Computed values

Calculations on interstitial carbon at the coincidence interface joining the (110) face of tetragonal WSi2 to the tantalum-terminated (0001) face of TaN in the WC structure (Γ = 1/0.71 atoms/nm², 4:9 interface supercell, twisted by 0.2°, TaN lattice strained 3.1% and 2.3%) with PBEsol (remark: not checked against measurements; an idealized interface, with no sites tried inside the TaN) yield a segregation energy from an interstitial site in bulk WSi2 (negative if bound) (most stable site) of -4.28 eV. Calculations on H at an interstitial site in amorphous In-Ga-Zn oxide (In:Ga:Zn = 5:1:6 at. ratio) (162-atom model no. 4) with r2SCAN (remark: a learned potential made the glass; the activation energy is too high, to judge by measurements) yield a long-range migration barrier from the deepest site (charge +1) of 1.02 eV. With rev-vdW-DF2//r²SCAN+rVV10, we obtain for MoO2Cl2 adsorbed on hydroxylated ZrO2(-111) in the monoclinic phase, with 4.5 bridging OH/nm² (1.33 nm² periodic slab model) (remark: not checked against measurements; includes a rearrangement of the surface) a molecular adsorption energy (negative if bound) of -2.22 eV. With PBEsol ΔSCF on r²SCAN+rVV10 geometries, we obtain for an O atom (in C2H5O2; bonded to H and C) of reacted acetic acid (turned into C2H5O2 (with H from the slab, on Si)) on H/Si(111) (1 ML, one H on each top Si) (adsorbed at an areal density of 0.87/nm²) (remark: not checked against measurements; other products may be lower) a core-level O 1s binding-energy shift (relative to O bonded to H and C in gaseous AcOH) of -2.43 eV. With LAK on r²SCAN geometries, we obtain for an O atom (bonded to 3 Ga; 2.72 Å from the defect) at an O vacancy holding one H (charge +1; as H on metal; the missing O was bonded to 3 Ga; nearest metals Ga at 1.7 Å, Ga at 1.9 Å, Ga at 2.1 Å, Ga at 3.3 Å and Ga at 3.4 Å) in Ga2O3 with an amorphous structure (remark: such values missed their lab check; a learned potential made the glass) a quadrupole coupling C_Q of ¹⁷O of 3.70 MHz. Calculations on a coherently strained Mo film on bare cubic TaN(100) with RPBE (remark: the same calculation in r2SCAN+rVV10 missed its lab check on wetting; depends on the slab's thickness, as the crystal is unstable; a soft, vacancy-free slab, unlike the real crystal; the slab's layers can slide, which moves energies by 0.2 eV) yield an energy per atom to add monolayer 1 from the unstrained bulk metal (negative if it wets) of 1.23 eV, a change in surface energy from the first monolayer, against the bulk metal of 2.05 J/m² and a binding energy per atom of the first monolayer against free atoms (positive if bound) of 4.42 eV. With r2SCAN, we obtain for Si substituting for Co at the coincidence interface of Si-terminated CoSi2(111) with Ru(0001) (substituting on the most compressed Co site, one antisite atom per 0.86 nm², matched at 7:13 surface cells, rotated by 5.2°, Ru strained by 2% and 2%) (remark: not checked against measurements; an idealized interface, with no sites tried inside the Ru) a segregation energy from a substitutional site in bulk CoSi2 (negative if bound) of -0.01 eV. With LAK + Boltzmann transport with a constant mean free path, we obtain for Chevrel-phase YMo6S8 (r²SCAN geometry) (remark: not checked against measurements) a transverse orbital magnetoresistance Δρ/ρ (averaged over three axes, with field times mean free path at 100 T nm) of 1.2 %, a transverse orbital magnetoresistance Δρ/ρ (averaged over three axes, with field times mean free path at 1000 T nm) of 29 %, a longitudinal orbital magnetoresistance Δρ/ρ (averaged over three axes, with field times mean free path at 100 T nm) of 0.46 % and a longitudinal orbital magnetoresistance Δρ/ρ (averaged over three axes, with field times mean free path at 1000 T nm) of 15 %. With PBEsol, we obtain for rhenium diffusion in bulk face-centered cubic iridium (remark: the same calculation in r2SCAN missed its lab check; not relaxed in its magnetic state) a migration barrier of the pair of substitutional Re and a vacancy on Ir sites of 3.60 eV. Calculations on a Xe atom (no bond to the surface) of reacted XeF2 (split into Xe (with no bond to the surface) and 2 × F (on Al)) on clean NiAl(110) slab (adsorbed at an areal density of 1.08/nm²) with PBEsol ΔSCF on r²SCAN+rVV10 geometries (remark: not checked against measurements; other products may be lower; the hole is probably overscreened in this small cell) yield a core-level Xe 3d5/2 binding-energy shift (relative to Xe bonded to 2 F in gaseous XeF2, after adding the adsorbate-free surface's work function) of -4.45 eV. Calculations on the ligand transfer F* + AlCl(CH3)2 → CH3* + AlFCl(CH3), which hands CH3 to a top La atom (originally bonded to 9 F) on LaF3(0001) (1.33 nm² cell) with r²SCAN+rVV10 yield a C-La distance at the transition state (a bond that the reaction forms) of 2.60 Å, a Al-F distance at the transition state (a bond that the reaction forms) of 1.75 Å, a Al-C distance at the transition state (a bond that the reaction breaks) of 2.84 Å, a F-La distance at the transition state (a bond that the reaction breaks, shorter of two) of 2.41 Å, a F-La distance at the transition state (a bond that the reaction breaks, longer of two) of 2.58 Å and a lower bound on the transition state's imaginary frequency of 155 cm-1. With DD-RSH-CAM, we obtain for a phosphorus substitutional on selenium in rhombohedral InSe (3a site, CN = 3 (In), d_avg = 2.65 Å) (remark: this charge state isn't settled) a distance from the P atom to its nearest neighbour, In (charge 0) of 2.51 Å and a displacement of the P atom from the lattice site (charge 0) of 0.05 Å. Calculations on a titanium substitutional on magnesium in B1 MgO (BTE-RTA, T = 300 K, q = +2, n_def = 1e20 cm⁻³, carrier-phonon scattering not included) with HSE06 (partly with r²SCAN force constants) + T-matrix and Boltzmann transport (remark: the same calculation in r2SCAN missed its lab check on dopants that give free carriers; the defect's scattering is probably a little low) yield a phonon frequency (below which 50% of the heat is carried) of 5.5 THz and a phonon mean free path (below which 50% of the heat is carried) of 39 nm. With HSE06 on r²SCAN geometries, we obtain for an O atom (bonded to 2 Ga and 1 Zn; 2.80 Å from the defect) at an O vacancy holding one H (charge +1; as H on metal; the missing O was bonded to 1 In and 3 Ga; nearest metals Ga at 1.6 Å, Ga at 2.3 Å, In at 2.4 Å, Ga at 2.5 Å and Ga at 3.1 Å) in a-In–Ga–Zn–O with cation ratio In:Ga:Zn = 1:3:2 (remark: such values missed their lab check; a learned potential made the glass) a quadrupole coupling C_Q of ¹⁷O of 4.78 MHz. With ωB97M-V//ωB97X-D3(BJ), we obtain for the electron-induced dipolar dissociation of gaseous Mo(O2CH)3 into Mo(O2CH)2⁺ and O2CH⁻ (remark: not checked against measurements) a thermochemical threshold energy at 0 K of 8.66 eV. With HSE06 (partly with r²SCAN force constants) + T-matrix and Boltzmann transport, we obtain for an arsenic substitutional on silicon in 3C-SiC (#216) (charge state +1, free-carrier scattering neglected) (remark: the same calculation in r2SCAN missed its lab check on dopants that give free carriers; the defect's scattering is probably a little low; may not be converged in the phonon mesh) a lattice thermal conductivity at 300 K (1e17 defects/cm³) of 540 W/(m K), a lattice thermal conductivity at 300 K (1e18 defects/cm³) of 529 W/(m K), a lattice thermal conductivity at 300 K (1e19 defects/cm³) of 457 W/(m K), a lattice thermal conductivity at 300 K (1e20 defects/cm³) of 275 W/(m K) and a lattice thermal conductivity at 300 K (1e21 defects/cm³) of 118 W/(m K). Calculations on the reaction Ti(CH3NCH2)(N(CH3)2)Cl2* → Ti(N(CH3)2)Cl2* + CH3NCH2* on Si/Ti-terminated C54-TiSi2(131) (axes a < b < c) with optB88-vdW//rev-vdW-DF2 (remark: this method puts whole depositions too far uphill) yield a reaction energy (each species adsorbed separately) of -0.75 eV. Calculations on Mn migration by the interstitial mechanism in C (Fd-3m) (path: the lowest for long-range travel, charge +1) with r2SCAN yield a migration barrier of 2.12 eV. Calculations on an O atom (bonded to 1 Ga and 2 Zn; 2.51 Å from the defect) at interstitial H (charge -1; as H on metal; nearest metals Zn at 1.6 Å, Zn at 1.8 Å, Zn at 2.6 Å, Ga at 2.9 Å and Zn at 3.2 Å) in amorphous Ga-Zn-O with Ga:Zn = 1:5 with HSE06 on r²SCAN geometries (remark: such values missed their lab check; a learned potential made the glass; usually not the lowest form at this charge) yield a quadrupole coupling C_Q of ¹⁷O of 4.71 MHz. Calculations on the Be–Cs pair (neutral atoms, isolated) (lowest electronic state found, relative to the separated-atom limit) with scalar-relativistic Hartree-Fock (remark: not checked against measurements) yield an interaction energy (2.6 Å apart) of 1.204 eV, an interaction energy (2.8 Å apart) of 0.808 eV, an interaction energy (3 Å apart) of 0.586 eV and an interaction energy (3.25 Å apart) of 0.327 eV. Calculations on the reaction [CHO2]* + Ru(tmm)(CO)3 → [CHO2]Ru(tmm)(CO)2* + CO (Ru(tmm)(CO)3 = tricarbonyl(trimethylenemethane)ruthenium) at a full inhibitor layer of HCOOH (bound by HCOOH → CHO2* + ½ H2; 7.6 per nm²) on pristine Ru(0001) (1.57 nm² slab cell, gas phase at 10 Pa) with transition-state theory on rev-vdW-DF2//r²SCAN+rVV10 (remark: not checked against measurements; an unconfirmed saddle; with estimated vibrations) yield a log10 of the net rate per site in s⁻¹, ignoring competing reactions (150 °C) of -23.4, a log10 of the net rate per site in s⁻¹, ignoring competing reactions (250 °C) of -19.2 and a log10 of the net rate per site in s⁻¹, ignoring competing reactions (350 °C) of -16.3. Calculations on the aqueous cleavage of the Si-O bond of SiF-O at a corner of the cube Si8O12, whose other corners bear H (a cluster model of SiO2) by water (extra explicit H2O: 3, medium: pure water, mechanism: associative) with r²SCAN-D4/SMD//B3LYP-D4 (remark: this method missed its lab check; the change with temperature is unreliable) yield a log10 of the Eyring rate per bond in s⁻¹ (80 °C, in pure water) of 3.2 and a log10 of the Eyring rate per bond in s⁻¹ (160 °C, in pure water) of 3.4. With r²SCAN+rVV10, we obtain for a neutral Si atom on Al's site in bare AlN(10-10) surface (1.23 nm² simulation cell) (remark: this method missed its lab check) a segregation energy from the sixth atomic layer to the top atomic layer (negative if favourable) of -1.02 eV, a segregation energy from the sixth atomic layer to the second atomic layer (negative if favourable) of -1.26 eV, a segregation energy from the sixth atomic layer to the third atomic layer (negative if favourable) of -0.42 eV and a segregation energy from the sixth atomic layer to the fourth atomic layer (negative if favourable) of -0.42 eV. Calculations on Ca/Si co-substituted AlN in the layered hexagonal phase, kept flat, with cation-site fractions of 8.33% and 8.33%, respectively (-3% biaxial strain relative to the wurtzite phase's (0001) plane, one Al40Ca4Si4N48 SQS cell) with HSE06 on r²SCAN+rVV10 geometries (remark: this method missed its lab check) yield a calculated band gap (counting any defect levels) of 3.24 eV. Calculations on oxygen-vacancy–nitrogen complex near the interface of an amorphous Al2O3 film on amorphous InGa3Zn2O8 (depth in a-Al2O3 = 1.2 Å, relative to interface 1) with HSE06 (remark: one site in one model; the glass itself may hold the carrier; this method missed its lab check) yield a transition level above valence band of amorphous InGa3Zn2O8 (+1/0) of 1.95 eV and a transition level above valence band of amorphous InGa3Zn2O8 (0/-1) of 1.99 eV. With r²SCAN+rVV10 on r²SCAN geometries, we obtain for one extra Co atom in amorphous SiC:H containing 42% H (average of the lowest-energy sites of the cells) (remark: not checked against measurements; the glass is a bond-switching model; charge or spin leaves the guest in some cells; inside a band) a transition level above valence band (+2/+1) of -0.33 eV. Calculations on the gas-phase dissociation TaF4(SMe) → TaF4 + SMe with r²SCAN-D4//ωB97X-D3(BJ) (remark: not checked against measurements) yield a bond dissociation energy at 0 K of 3.30 eV. Calculations on the Na–Sr pair (neutral atoms, isolated) (lowest electronic state found, relative to the separated-atom limit) with scalar-relativistic Hartree-Fock (remark: not checked against measurements) yield an interaction energy (0.5 Å apart) of 887.5 eV, an interaction energy (0.6 Å apart) of 515.2 eV, an interaction energy (0.7 Å apart) of 302.7 eV, an interaction energy (0.8 Å apart) of 187.7 eV, an interaction energy (0.9 Å apart) of 123.7 eV and an interaction energy (1 Å apart) of 85.79 eV. Calculations on the Be–Cr pair (neutral atoms, isolated) (lowest electronic state found, relative to the separated-atom limit) with scalar-relativistic MP2 (remark: not checked against measurements) yield an interaction energy (2.2 Å apart) of -0.355 eV. With HSE06 on r²SCAN geometries, we obtain for heavily doped SiGe (F-43m) with 3.7% substitution of Si by B ([B] = 8.7×10²⁰ cm⁻³) (ordered alloy supercell, periodic charge-neutral doping, pristine r2SCAN lattice constants, SOC not included) (remark: this method missed its lab check) a calculated change in the band gap on doping (between the host-like band edges) of -0.050 eV. Calculations on HCO on F-precovered Mo(110) (10.7 F/nm²) (periodic surface cell of 1.12 square nanometres) with optB88-vdW//rev-vdW-DF2 (remark: the same calculation in rev-vdW-DF2 missed its lab check on clean surfaces; the layer rearranges into a higher form than its reference, and a lower one may exist; the layer has a lower arrangement that the search missed) yield a formation energy (against CH4(g), H2O(g) and H2(g)) of 0.35 eV and a change in adsorption energy from the clean surface (positive if weaker) of 0.19 eV. With r2SCAN, we obtain for an O atom (bonded to 1 In, 2 Ga and 1 Zn; 3.35 Å from the defect) at an O vacancy (charge 0; the missing O was bonded to 1 In, 2 Ga and 1 Zn; nearest metals Ga at 1.6 Å, In at 1.7 Å, Ga at 2.1 Å, Zn at 2.5 Å and Zn at 3.6 Å) in amorphous In-Ga-Zn oxide (In:Ga:Zn = 1:2:1) (remark: not checked against measurements; a learned potential made the glass; with the core hole its sign may differ) an initial-state O 1s binding-energy shift (relative to its element's mean in the defect-free film) of 0.21 eV and an initial-state O 1s binding-energy shift (relative to the same atom without the defect) of -0.21 eV.